Computed values

Q: What does r2SCAN give for ScMgZn in P6̄2m?
A: The volume per atom is 20 Å³/atom.

Q: What does r2SCAN give for Y₄CPSe₂ in P2/m?
A: The volume per atom is 22 Å³/atom.

Task: estimate the r²SCAN+rVV10 result for Zr₃BrCl₇ in P3m1.
Answer: volume per atom 25 Å³/atom

Q: What does r²SCAN+rVV10 give for Fr₆RaCl₈ in Fm3̄m?
A: The volume per atom is 47 Å³/atom.

Task: estimate the r2SCAN result for Cs₂CdF₄ in I4/mmm.
Answer: volume per atom 21 Å³/atom

Q: What does r2SCAN give for YHf2In4 in I4/mmm?
A: The volume per atom is 23 Å³/atom.

Q: What does r2SCAN give for Ni₁₄AlP in P4/mmm?
A: The volume per atom is 11 Å³/atom.

Q: What does r2SCAN give for La₃CuAu in Cmcm?
A: The volume per atom is 28 Å³/atom.

Q: What does r²SCAN+U give for MnV₃(PO₄)₆ in P1?
A: The volume per atom is 12 Å³/atom.

Task: estimate the r²SCAN+rVV10 result for SrSb in P6̄2m.
Answer: volume per atom 37 Å³/atom

Q: What does r2SCAN give for Ta₅Cr₄Mn in P4/mmm?
A: The volume per atom is 15 Å³/atom.

Task: estimate the r2SCAN result for Rb₂CuAuF₈ in Immm.
Answer: volume per atom 16 Å³/atom

Q: What does r2SCAN give for Au₃In₂Bi in Cmcm?
A: The volume per atom is 24 Å³/atom.

Task: estimate the r2SCAN result for Cs₄KMg₃F₁₂ in Im3̄m.
Answer: volume per atom 17 Å³/atom

Q: What does r2SCAN give for Ba₃MgRu₂O₉ in P3̄m1?
A: The volume per atom is 13 Å³/atom.

Q: What does r2SCAN give for Pt₂HfAl in P6₃/mmc?
A: The volume per atom is 17 Å³/atom.